[LAK with a full core hole on r2SCAN geometries] amorphous InGaZnO4 (cooled at 270 K/ps), O atom (of a hydroxyl; neighbours Ga at 1.89 Å (which has 4 O), Zn at 2.00 Å (4 O), In at 2.48 Å (6 O); H at 1.017 Å; 1.02 Å from the defect) at interstitial H (charge +1; as a hydroxyl; nearest metals Zn at 2.4 Å, In at 2.6 Å, Ga at 2.6 Å, In at 2.8 Å and In at 2.9 Å) (remark: such values missed their lab check; a learned potential made the glass): O K-edge NEXAFS onset shift referenced to the same atom without the defect = 1.72 eV, O K-edge XANES centroid shift (same atom, with defect minus without) = 1.57 eV